Computed values

amorphous SiO2 with 4.1 OH per nm², carrying the product of Ru(chd)(CO)3 → Ru(chd)(CO)2* + CO, reaction Ru(chd)(CO)2* + H2 → Ru(chd)(CO)2(H2) (which leaves the surface), 1.45 nm² cell
functional: r2SCAN+rVV10
remark: one patch of a glass that a learned potential made; the precursor's own reaction is doubtful; the slab has a lower form
Ru–H separation at the saddle point for the bond that forms: 2.94 angstrom
d_TS(Ru–O) of the bond cleaved in the reaction: 2.98 angstrom
TS imaginary frequency (lower bound): 77 cm^-1
ΔE_ZPE of the transition state with respect to the isolated reactants: 0.05 eV

Ge(100)-(2×1), with one OH and one H on each dimer, and every OH on the same side of the row, band of the skeletal bend at Mo bonded to Cl and three O (the higher in wavenumber of 2 such; one mode per cell) at the reacting site after the step O-H* + MoO2Cl2 → O-MoO2Cl* + HCl, 1.3 nm² cell
functional: DFT (PBEsol)
remark: not checked against measurements; the product may have lower forms
IR intensity per cell with the field normal to the surface: 1.1 km/mol